formula  space group  case  functional  remark  surface energy γ [J/m^2]
InGaS3  R3c  (11-20) surface, 6.4 Å film  PBEsol+D3(BJ)  doubtful: it includes the strain energy of another functional's geometry  0.75
ordered Ga0.5Al0.5N(11-20) slab  P3m1  t_film = 6.2 Å  MACE-MPA-0+D3(BJ) (machine-learned potential)  -  2.22
HfSnO4(010) slab  Pnc2  t_film = 4.9 Å  GGA-PBE  -  1.65
TaV2W3(010) slab  Cmmm  t_film = 8.9 Å  PET-OMat-S (machine-learned potential)  -  2.78
BeNi(110) slab  Pm-3m  t_film = 7.3 Å  vdW-DF-cx  doubtful: it includes the strain energy of another functional's geometry  3.04
monoclinic GaAlO3(100) slab  C2/m  t_film = 5.8 Å  GGA-PBE  doubtful: it includes the strain energy of another functional's geometry  0.73
K4ZnP2  R-3m  (11-20) surface, 5.6 Å film  GGA-PBEsol  -  0.26
NbCr3C4(100) slab  C2/m  t_film = 9.6 Å  PET-OMat-S (machine-learned potential)  -  2.06
Li4Cu2AgAl(11-20) slab  R-3m  t_film = 10.6 Å  PET-OMat-S (machine-learned potential)  -  0.68
FeMn(101) slab  P4/mmm  t_film = 4.0 Å  PET-OMat-S (machine-learned potential)  -  2.46
ZrGeSb(101) slab  P4/nmm  t_film = 10.4 Å  GGA-PBEsol  -  1.36
YSc4N5(001) slab  I4/m  t_film = 4.6 Å  MACE-MPA-0 (machine-learned potential)  -  1.00
TiVO4(100) slab  P-42_1m  t_film = 6.8 Å  GGA-PBEsol  -  0.79
B3N2P(010) slab  Cm  t_film = 8.0 Å  MACE-MPA-0 (machine-learned potential)  doubtful  1.71
CoAg2Cu(010) slab  C2/m  t_film = 6.7 Å  GGA-PBEsol  -  1.33
Ru2IrAg(110) slab  Pmmm  t_film = 6.7 Å  GGA-PBE  -  1.80